When D022 NbAl<sub>3</sub> is calculated with PBEsol+SOC, the density of electronic states g(E) within roughly 0.4 eV on either side of the Fermi level is 0.176 states/eV per atom.
We ran optB86b-vdW on CoRu<sub>2</sub>Cu (P4/mmm, no. 123) and found that its density of electronic states g(E) within roughly 0.4 eV on either side of the Fermi level is 1.311 states/eV per atom, its spin polarization around the Fermi energy is -8.62 % and its largest atomic spin magnetic moment is 0.666 μB.
We ran DFT-r2SCAN on BaSr2MgAg2 (I4mm) and found that its density of electronic states g(E) within roughly 0.4 eV on either side of the Fermi level is 0.782 states/eV per atom, its frequency of the highest optical mode at Γ in the computed cell is 159.7 cm⁻¹ and its Ba<sub>3</sub>MgAg<sub>2</sub>–Sr<sub>3</sub>MgAg<sub>2</sub> mixing energy (P4/mmm endmembers as reference) is 5.098 meV per atom.
When Ni2AuZn (C2/m) is calculated with HISS, the density of electronic states g(E) within roughly 0.4 eV on either side of the Fermi level is 0.223 states/eV per atom, the spin polarization around the Fermi energy is 5.46 % and the largest atomic spin magnetic moment is 0.938 μB.
We ran DFT-PBEsol on HfNb<sub>2</sub>C<sub>3</sub> (P-3m1, no. 164) and found that its density of electronic states g(E) within roughly 0.4 eV on either side of the Fermi level is 0.279 states/eV per atom.
We ran DFT-r2SCAN on Ca<sub>3</sub>Mn<sub>2</sub>O<sub>5</sub> (Immm, no. 71) and found that its density of electronic states g(E) within roughly 0.4 eV on either side of the Fermi level is 0.128 states/eV per atom, its spin polarization around the Fermi energy is 3.40 %, its frequency of the highest optical mode at Γ in the computed cell is 637.4 cm⁻¹ and its largest atomic spin magnetic moment is 3.090 μB.
We ran DFT-r2SCAN on RuTi2 (I4/mmm) and found that its density of electronic states g(E) within roughly 0.4 eV on either side of the Fermi level is 0.969 states/eV per atom and its frequency of the highest optical mode at Γ in the computed cell is 341.4 cm⁻¹.
We ran mTASK on Fe<sub>2</sub>As<sub>2</sub>O<sub>7</sub> (C2/m, no. 12) and found that its density of electronic states g(E) within roughly 0.4 eV on either side of the Fermi level is 0.142 states/eV per atom, its spin polarization around the Fermi energy is -92.38 % and its largest atomic spin magnetic moment is 3.793 μB.
When AgCuIn4 (P4/mmm) is calculated with DFT (LDA), the density of electronic states g(E) within roughly 0.4 eV on either side of the Fermi level is 0.362 states/eV per atom.
When CdTiRuIr (Imm2, no. 44) is calculated with DFT-HSE06, the density of electronic states g(E) within roughly 0.4 eV on either side of the Fermi level is 0.555 states/eV per atom.
We ran MS-B86bl on Ag<sub>4</sub>CuAu<sub>3</sub>Sb<sub>4</sub> (I-42m, no. 121) and found that its density of electronic states g(E) within roughly 0.4 eV on either side of the Fermi level is 0.295 states/eV per atom.
When Cu<sub>3</sub>Ag<sub>3</sub>O<sub>2</sub> (P1, no. 1) is calculated with PBEsol+U, the density of electronic states g(E) within roughly 0.4 eV on either side of the Fermi level is 0.252 states/eV per atom.
We ran DFT-PBEsol on alpha′-Ag<sub>3</sub>In (Pm-3m, no. 221) and found that its density of electronic states g(E) within roughly 0.4 eV on either side of the Fermi level is 0.302 states/eV per atom.
We ran r2SCAN-L on VSiGe (P3<sub>2</sub>12, no. 153) and found that its density of electronic states g(E) within roughly 0.4 eV on either side of the Fermi level is 0.487 states/eV per atom and its VGe<sub>2</sub>–VSi<sub>2</sub> mixing energy (P6222 endmembers as reference) is 37.94 meV per atom.
We ran DFT-r2SCAN on SrPtAgGe2 (F222) and found that its density of electronic states g(E) within roughly 0.4 eV on either side of the Fermi level is 0.440 states/eV per atom and its frequency of the highest optical mode at Γ in the computed cell is 199.3 cm⁻¹.
When Ti<sub>6</sub>Mn<sub>3</sub>TlIn<sub>2</sub> (Cmmm, no. 65) is calculated with DFT-PBEsol, the density of electronic states g(E) within roughly 0.4 eV on either side of the Fermi level is 0.630 states/eV per atom.
We ran r2SCAN+SOC on NbRh<sub>2</sub>Zn (Fmmm, no. 69) and found that its density of electronic states g(E) within roughly 0.4 eV on either side of the Fermi level is 0.366 states/eV per atom.
We ran revTPSS on Hf<sub>4</sub>Sb<sub>3</sub>AsBi<sub>4</sub> (I4mm, no. 107) and found that its density of electronic states g(E) within roughly 0.4 eV on either side of the Fermi level is 0.310 states/eV per atom.
When HfTaV<sub>2</sub>Ge<sub>2</sub> (P4mm, no. 99) is calculated with rSCAN, the density of electronic states g(E) within roughly 0.4 eV on either side of the Fermi level is 0.441 states/eV per atom.
When Mn2OsC6As6 (P-31m) is calculated with DFT-r2SCAN, the density of electronic states g(E) within roughly 0.4 eV on either side of the Fermi level is 0.135 states/eV per atom, the spin polarization around the Fermi energy is 84.27 % and the largest atomic spin magnetic moment is 4.347 μB.
When Sc<sub>2</sub>Nb<sub>2</sub>SnGe (Imma, no. 74) is calculated with TM, the density of electronic states g(E) within roughly 0.4 eV on either side of the Fermi level is 0.764 states/eV per atom.
We ran DFT-HSE06 on Rh<sub>3</sub>AgGa<sub>2</sub> (P4/mmm, no. 123) and found that its density of electronic states g(E) within roughly 0.4 eV on either side of the Fermi level is 0.322 states/eV per atom.
We ran MS-B86bl on Ta<sub>4</sub>AlGe (I422, no. 97) and found that its density of electronic states g(E) within roughly 0.4 eV on either side of the Fermi level is 0.613 states/eV per atom.
We ran r2SCAN-L on Ru<sub>2</sub>CuPtO<sub>8</sub> (Immm, no. 71) (-0.5% biaxial strain in the (100) plane) and found that its density of electronic states g(E) within roughly 0.4 eV on either side of the Fermi level is 0.631 states/eV per atom.